First-principles data

Within r2SCANh, KCu11(PO4)4 [Cm] is found to have a magnetic moment per atom of 0.00 μB/atom.

Within r2SCAN+rVV10, tetragonal K2HgSnTe4 [I-42m] is found to have a mass density of 5.58 g/cm³, a decomposition energy (negative if stable) of -24 meV atom⁻¹ and a cohesive energy (E_coh) of 2.70 eV atom⁻¹.

monoclinic Zn3Se2S [Cc] was studied in HSE, where its calculated minimum vertical gap between the valence and conduction bands equals 2.59 eV, its calculated band gap including spin-orbit coupling equals 2.49 eV, its mass density equals 4.85 g/cm³ and its decomposition energy (negative if stable) equals 6 meV atom⁻¹.

Within r2SCAN (on a learned potential's structures, which DFT didn't relax again where its forces were small, with any size correction from that potential's own relaxations), Y2GaSbO7 [Imma] (ion: O, by: vacancy, directions: 3) is found to have a 3D O vacancy migration barrier of 2.21 eV.

tetragonal Ag2BeSiS4 [I-4] was studied in HSE, where its calculated minimum vertical gap between the valence and conduction bands equals 3.53 eV and its calculated band gap including spin-orbit coupling equals 3.38 eV.

orthorhombic ordered PbZr0.2Ti0.8O3 [Cmm2] was studied in HSE, where its calculated band gap including spin-orbit coupling equals 3.11 eV.

trigonal TmMn2O6 [P-31m] was studied in r2SCAN+U, where its mass density equals 6.30 g/cm³, its decomposition energy (negative if stable) equals 87 meV atom⁻¹ and its total density of states (TDOS) at E_F equals 0.72 per eV per atom.

rhombohedral LaYMg6 [R-3m] was studied in r²SCAN, where its mass density equals 3.05 g/cm³, its decomposition energy (negative if stable) equals 4 meV atom⁻¹, its cohesive energy (E_coh) equals 2.41 eV atom⁻¹ and its total density of states (TDOS) at E_F equals 0.47 per eV per atom.